{"compound": "gas-phase dissociative ionization e⁻ + NbCl4(NHtBu) → NbCl3(NHtBu) + Cl⁺ + 2 e⁻", "method": "B2GP-PLYP-D3(BJ)//ωB97X-D3(BJ)", "remark": "not checked against measurements", "thermochemical onset at 0 K [eV]": 15.95}
{"compound": "bare (0001) face of beta-Si3N4", "system": "surface N atom (bonded to 2 Si, and to C of the adsorbate; 0.3 Å below the adsorbate-free surface's top heavy atom) beside reacted CHF3 (split into CHF (on N) and 2 × F (on Si)), θ = 0.67 nm⁻²", "method": "r2SCAN on r2SCAN+rVV10 geometries", "remark": "the surface is metastable, as it has a lower form; other products may be lower", "Bader charge on N in the ground state [e]": -1.76}
{"compound": "CHCCCHCHO + O → CHCCCHCO + OH reaction with all species adsorbed on Ir(100)", "method": "rev-vdW-DF2", "remark": "this method missed its lab check", "ETS − EIS, with the reactants adsorbed separately as the initial state [eV]": 1.10}
{"compound": "amorphous In-Ga-Zn-O (In:Ga:Zn = 2:1:3)", "system": "In atom (bonded to 5 O; to 6 O without the defect; 2.57 Å from the defect) at an O vacancy holding two H (charge 0; as two H on metals; the missing O was bonded to 3 In and 1 Zn; nearest metals In at 2.0 Å, In at 2.1 Å, Zn at 2.5 Å, In at 2.6 Å and Zn at 3.2 Å)", "method": "DFT (r2SCAN)", "remark": "such values missed their lab check, which had only other elements; a learned potential made the glass", "¹¹⁵In nuclear quadrupole coupling constant (C_Q) [MHz]": -256, "electric-field-gradient (EFG) asymmetry η": 0.35}
{"compound": "gas-phase ion-pair formation e⁻ + Zr(iPr)Cl3 → Zr(iPr)Cl2⁺ + Cl⁻ + e⁻", "method": "CCSD(T)//ωB97X-D3(BJ)", "remark": "not checked against measurements", "thermochemical onset at 0 K [eV]": 8.14}
{"compound": "niobium diboride", "space_group": "P6/mmm", "system": "germanium diffusion by exchange with a vacancy, on the Nb sublattice, in a pair with one Nb vacancy", "method": "PBEsol on r2SCAN geometries", "remark": "the same calculation in r2SCAN missed its lab check; an upper bound", "activation energy of diffusion at a fixed vacancy concentration [eV]": 4.55}
{"compound": "interstitial H in amorphous Ga-Zn oxide (Ga:Zn = 5:1)", "system": "174-atom sample no. 5", "method": "DD-PBE0 + transition-state theory with r2SCAN prefactors", "remark": "a learned potential made the glass; the activation energy is too high, to judge by measurements", "log10 of the pre-exponential factor of the diffusion coefficient in cm²/s, q = +1, from 100 to 400 °C": -1.8}
{"compound": "zinc blende ZnO with Na on 16.7% of the cation sites and B on 16.7% of the cation sites", "system": "stress-free, one quasi-random Zn32Na8B8O48 cell", "method": "r2SCAN+rVV10", "effective coordination number of Zn": 3.8, "average bond distance of Zn to its bonded neighbors [Å]": 1.960, "effective coordination number of B": 3.3, "average bond distance of B to its bonded neighbors [Å]": 1.430, "effective coordination number of Na": 3.8, "average bond distance of Na to its bonded neighbors [Å]": 2.193}
{"compound": "amorphous In-Ga-O with In:Ga = 1:1", "system": "In atom (bonded to 5 O; 3.54 Å from the defect) at interstitial H (charge +1; as a hydroxyl; nearest metals Ga at 2.4 Å, Ga at 2.5 Å, Ga at 2.5 Å, Ga at 2.6 Å and In at 3.2 Å)", "method": "LAK on r2SCAN geometries", "remark": "such values missed their lab check, which had only other elements; a learned potential made the glass", "¹¹⁵In nuclear quadrupole coupling constant (C_Q) [MHz]": 230}
{"compound": "interstitial oxygen near the interfaces of SiO2 with the two polar faces of GaN", "system": "0.2 Å into the GaN from interface 1, the Ga face, (0001), of GaN against SiO2, bonded to 4 Ga at charge +2, bonded to 3 Ga at charge -2, Fermi level at the VBM of GaN, against O2 molecules", "method": "hybrid DFT (HSE06)", "remark": "one site in one model; includes a wider rearrangement of the stack; the defect moves or rebonds away from this site; its depth differs with its charge; not checked against measurements", "ΔHf (q = +2) [eV]": -2.12, "ΔHf (q = +1) [eV]": -1.13}
{"compound": "an extra Re atom in amorphous Ru46W28N26", "system": "relaxed from the largest voids, mean over sites", "method": "DFT (r2SCAN)", "remark": "not checked against measurements; a learned potential made the glass; an estimate, as the glass settled further at some sites", "incorporation energy with respect to bulk Re [eV]": 0.91}
{"compound": "underdense amorphous InGaZnO4 of density 5.24 g/cm³", "system": "O atom (neighbours Zn at 1.95 Å (which has 4 O), Zn at 1.96 Å (3 O), Zn at 2.05 Å (3 O), In at 2.13 Å (5 O); 3.35 Å from the defect) at an O vacancy (charge 0; the missing O was bonded to 1 In and 2 Zn; nearest metals Zn at 1.6 Å, In at 1.8 Å, Zn at 2.1 Å, Zn at 3.8 Å and In at 4.0 Å), spectrum broadened by 1 eV, photon energies calibrated using the experimental ZnO peak", "method": "LAK with a full core hole on r2SCAN geometries", "remark": "such values missed their lab check; a learned potential made the glass", "photon energy at which the O K-edge absorption cross section first reaches 0.25 Mb [eV]": 531.56, "intensity-weighted mean energy of the O K-edge absorption (528–548 eV) [eV]": 538.67, "energy of the 1st of 4 peaks in the oxygen K-edge X-ray absorption spectrum [eV]": 533.7, "hν at the 2nd of 4 O K-edge absorption maxima [eV]": 538.5, "O K-edge XAS peak energy E_peak (3rd of 4) [eV]": 544.4, "oxygen K-edge absorption peak energy (4th of 4 peaks) [eV]": 547.2}
{"compound": "V on Si's site near the interface of SiO2 on the polar faces of 4H-SiC", "system": "1.3 Å into the 4H-SiC from interface 2, the C face, (000-1), of 4H-SiC against SiO2, at a site bonded to 4 C", "method": "HISS", "remark": "one site in one model; includes a wider rearrangement of the stack; not converged with the cell's size", "disproportionation energy U_eff for 2 D^q → D^(q+1) + D^(q−1), q = -1 [eV]": 2.01, "disproportionation energy U_eff for 2 D^q → D^(q+1) + D^(q−1), q = -2 [eV]": -0.73}
{"compound": "Al2La", "space_group": "Fd-3m", "system": "lanthanum vacancy paired with interstitial carbon", "method": "DFT (r2SCAN)", "remark": "a host atom left its site as it relaxed", "ΔV_rel, 192-site supercell [Å3]": 1.6, "distance from the point-defect atom to the closest aluminum atom [Å]": 2.07, "distance from the C defect atom to the center of the vacant site [Å]": 1.95, "Bader charge on the C point-defect atom [e]": -2.82}
{"compound": "the gas-phase ligand exchange GeH4 + BCl3 → GeH3Cl + BHCl2", "method": "transition-state theory with Eckart tunneling on r2SCAN-D4//ωB97X-D3(BJ)", "remark": "not checked against measurements", "log10(k∞/cm³ molecule⁻¹ s⁻¹) at 100 °C": -27.4, "log10(k∞/cm³ molecule⁻¹ s⁻¹) at 200 °C": -24.3, "log10(k∞/cm³ molecule⁻¹ s⁻¹) at 300 °C": -22.2, "log10(k∞/cm³ molecule⁻¹ s⁻¹) at 400 °C": -20.7}
{"compound": "HfO2-on-silicon system with (001) substrate orientation", "system": "O atom (bonded to 1 Si at 1.64 Å and 1 Hf at 2.02 Å with an angle of 140°; 4.0 Å from the defect's centre; 0.8 Å into the amorphous HfO2 from the interface) at a Si dangling bond (backed by three Si) with N in place of the Si (charge 0; 1.2 Å into the Si from the interface) in a stack", "method": "HSE06 ΔSCF", "remark": "atoms' shifts narrowly missed their lab check; one small model of the interface", "O 1s BE shift vs. the same atom without the defect [eV]": -0.49}
{"compound": "4H-carborundum", "system": "substitutional scandium on the silicon site paired with antisite carbon on the silicon sublattice, 4H polytype, charge -1, on the Si site with 4 C at 1.88 to 1.89 Å, atom: C with 4 C at 1.60 to 1.71 Å, part of the defect", "method": "HSE06 ΔSCF on r2SCAN geometries", "remark": "such values missed their lab check", "C 1s core-level binding energy shift relative to the average over C sites in the perfect crystal [eV]": 3.01}
{"compound": "amorphous In-Ga-Zn-O (In:Ga:Zn = 1:4:1)", "system": "Zn atom (bonded to 4 O; 3.79 Å from the defect) at an O vacancy holding two H (charge 0; as two H on metals; the missing O was bonded to 1 In, 1 Ga and 2 Zn; nearest metals Zn at 1.9 Å, Zn at 2.0 Å, In at 2.2 Å, Ga at 2.3 Å and Ga at 3.6 Å)", "method": "DFT (r2SCAN)", "remark": "such values missed their lab check; a learned potential made the glass; includes a lasting rearrangement of the glass", "⁶⁷Zn NQCC (C_Q) [MHz]": 15.1, "electric-field-gradient (EFG) asymmetry η": 0.67}
{"compound": "amorphous In-Zn oxide (In:Zn = 1:2)", "system": "In atom (bonded to 5 O; 2.46 Å from the defect) at interstitial H (charge +1; as a hydroxyl; nearest metals Zn at 2.2 Å, In at 2.5 Å, In at 2.7 Å, Zn at 2.8 Å and Zn at 2.9 Å)", "method": "HSE06 on r2SCAN geometries", "remark": "such values missed their lab check, which had only other elements; a learned potential made the glass", "¹¹⁵In nuclear quadrupole coupling constant (C_Q) [MHz]": -99}
{"compound": "α-quartz SiO2(10-10) with 7.6 vicinal silanols per nm²", "system": "etch step (*O)2SiF2 + HCl(g) → (*O)SiClF2 + *OH (HCl breaking the Si-O back bond; once the site has reacted with 1 HF), 1.31 nm² cell", "method": "HSE06-D3(BJ)//r2SCAN+rVV10 with a CCSD(T) cluster correction", "remark": "r2SCAN+rVV10 missed its lab check on barriers", "E_act (adsorbed reactants → TS) [eV]": 1.73, "barrier height relative to the separated reactants [eV]": 1.36, "backward barrier [eV]": 0.91}
{"compound": "H interstitial near the GeO2–Ge(110) interface", "system": "depth 7.7 Å in Ge (interface 1), bonded to 2 Ge in charge state +1 and to 1 Ge in charge state -1", "method": "DFT (r2SCAN)", "remark": "one site in one model; one charge is only metastable; its depth differs with its charge; the same calculation in HSE06 missed its lab check", "0/-1 CTL with respect to the VBM of Ge [eV]": -0.05}
{"compound": "Ru substituted on the Sc site at the Al3Sc (L1₂) Σ11 (113)[1-10] symmetric tilt boundary", "system": "0.9 solutes per nm² of boundary", "method": "LAK + Landauer transport", "remark": "the same calculation in r2SCAN missed its lab check on pure metals' clean boundaries; may not be converged", "segregation-induced change in GB specific resistance [fΩ m²]": -0.010, "Sharvin-corrected specific resistance [fΩ m²]": 1.76, "mean probability of electron backscattering at the interface [%]": 50.1, "areal Landauer conductance [×10¹⁵ S/m²]": 0.2846}
{"compound": "a free-standing (-111) film of 6 cation layers cut from monoclinic (P21/c) ZrO2", "system": "bare, doped with 1 Be for Zr and 1 O vacancy per 44 Å² cell, dopants in the second cation layer", "method": "r2SCAN+rVV10", "remark": "not checked against measurements; includes a lasting rearrangement of the host; includes a move of the O vacancy to the surface", "dopant-induced mean bond-vector change of cation layer 1 (layers counted from the face near the dopants) [Å]": 0.91, "dopant-induced mean bond-vector change of cation layer 2 (layers counted from the face near the dopants) [Å]": 0.53, "dopant-induced mean bond-vector change of cation layer 3 (layers counted from the face near the dopants) [Å]": 0.15, "dopant-induced mean bond-vector change of cation layer 4 (layers counted from the face near the dopants) [Å]": 0.07, "dopant-induced mean bond-vector change of cation layer 5 (layers counted from the face near the dopants) [Å]": 0.03, "dopant-induced mean bond-vector change of cation layer 6 (layers counted from the face near the dopants) [Å]": 0.02}
{"compound": "Ru2Al3", "space_group": "I4/mmm", "system": "Ar bound to the Ru vacancy, Ar coordinated by 9 Al and 5 Ru, vacancy formation energy included, Ar referenced to Ar gas and removed Ru to elemental Ru", "method": "r2SCAN+rVV10 on rescaled r2SCAN geometries", "remark": "not checked against measurements", "heat of solution without zero-point correction [eV]": 8.69, "impurity solution energy after r2SCAN zero-point correction [eV]": 8.72}
{"compound": "non-crystalline Al2O3 confined between the (001) faces of two TaN electrodes", "system": "O atom (bonded to 2 Al at 1.80 to 1.95 Å and 1 Ta at 2.12 Å; 1.9 Å into the amorphous Al2O3 from the electrode's outer plane) in a stack", "method": "r2SCAN ΔSCF", "remark": "atoms' shifts narrowly missed their lab check; one small model of the interface; the stack has a lower, rebuilt form; the shift's zero is unsure by a few tenths of an eV", "O 1s BE shift (reference: mean peak position in amorphous Al2O3, 3–5.5 Å from the metal) [eV]": -1.16}
{"compound": "interstitial O near the interface of SiO2 on Si(111)", "system": "9.0 Å into the Si from interface 2, bonded to 2 Si at charge 0, Fermi level at the VBM of Si, against O2 molecules", "method": "DFT (r2SCAN)", "remark": "one site in one model; not checked against measurements", "ΔHf (q = 0) [eV]": -2.79}
{"compound": "amorphous In-Ga-Zn oxide (In:Ga:Zn = 2:1:2)", "system": "O atom (bonded to 2 In and 1 Ga; 3.90 Å from the defect) at interstitial H (charge -1; as a hydroxyl; nearest metals Zn at 2.4 Å, In at 2.5 Å, Zn at 2.7 Å, In at 2.9 Å and In at 3.0 Å)", "method": "DFT (r2SCAN)", "remark": "not checked against measurements; a learned potential made the glass; it may ionize in a larger cell; metals trap two of the electrons, and in HSE06 such forms are almost never as stable as charge +1; without the cell's charged background, about 0.2 eV higher per unit of positive charge; with the core hole its sign may differ", "initial-state chemical shift of the O 1s binding energy from its mean in the defect-free film [eV]": 0.10, "initial-state ΔBE(O 1s) vs. the same atom without the defect [eV]": -0.14}
{"compound": "zinc-blende InP", "space_group": "F-43m", "system": "P on In's site, charge +1, spin 1/2, about C3v symmetry, nucleus: In with 4 P at 2.55 to 2.57 Å, 2.57 Å from the atom with the most spin, mean of 3 alike", "method": "r2SCAN on HSE06 geometries", "remark": "its structure isn't quite that of the measured centre; rough, as it's sensitive to the k-mesh; the isotropic part lacks core polarization; in a test radical the isotropic part was over 25% off the all-electron value", "Fermi contact hyperfine parameter a of ¹¹⁵In [MHz]": -8.65, "anisotropic ¹¹⁵In hyperfine interaction constant b (A∥ = a + 2b) [MHz]": 4.34}
{"compound": "Si-Si bond cleavage in SiF3-SiH2F (a cluster model of silicon) by HF in aqueous solution", "system": "3 additional explicit H₂O, etchant at 1 mol L⁻¹, associative reaction path", "method": "LC-ωPBE-D3(BJ)/SMD//B3LYP-D4", "remark": "this method missed its lab check", "G_rel of the reactant complex (RC) at 25 °C, with the infinitely separated reactants set to zero [kJ/mol]": 10.8, "Gibbs energy of the first transition state relative to the separated reactants (Si-F forms, Si-O forms and H transfer, 25 °C) [kJ/mol]": 34.9, "ΔG(INT) vs. separated reactants (adduct, 25 °C) [kJ/mol]": 21.4, "Gibbs free energy of TS2 (Si–Si cleavage and H transfer) relative to the separated reactants at 25 °C [kJ/mol]": 105.4, "Gibbs free energy of the product complex relative to the separated reactants at 25 °C [kJ/mol]": -113.3}
{"compound": "hydroxylated bixbyite In2O3(111), with 3.4 bridging OH per nm²", "system": "surface In atom (bonded to 5 O, and to O of the adsorbate; 1.4 Å below the adsorbate-free surface's top heavy atom; one of 2 alike) beside reacted HCOOH (split into CHO2 (on In) and H (on O)), coverage 0.56 per nm²", "method": "r2SCAN ΔSCF on r2SCAN+rVV10 geometries", "remark": "other products may be lower", "ΔBE(In 3d5/2) vs. the substrate peak [eV]": 0.27, "In 3d5/2 BE shift from the substrate line (initial-state part only) [eV]": 0.15, "In 3d5/2 final-state shift vs. the substrate line [eV]": 0.12}
{"compound": "monoclinic zirconium oxide", "space_group": "P21/c", "system": "substitutional silicon on the zirconium site paired with substitutional nitrogen on the oxygen site, charge +2, spin 1/2, on the O site with 3 Zr at a mean 2.09 Å, about C1 symmetry, nucleus: O with 1 N at 1.36 Å and 2 Zr at 2.08 to 2.20 Å, 1.36 Å from the atom with the most spin", "method": "r2SCAN on HSE06 geometries", "remark": "in a test radical the isotropic part was over 25% off the all-electron value", "¹⁷O hyperfine coupling (Axx + Ayy + Azz)/3 [MHz]": -29.4, "¹⁷O dipolar hyperfine coupling T (A∥ = a_iso + 2T) [MHz]": -30.2}
{"compound": "SnSSe/GaSe van der Waals bilayer in AbbA BaC stacking, upper SnSSe layer with Se facing GaSe, S facing vacuum and Sn in between", "system": "stacking sequence read from the bottom up, capital letters denote anions, lattice-matched by strain", "method": "DFT-LDA", "remark": "not checked against measurements", "energy of the valence band top measured from the vacuum level above [eV]": -6.220, "CB edge position vs. top vacuum level [eV]": -5.646}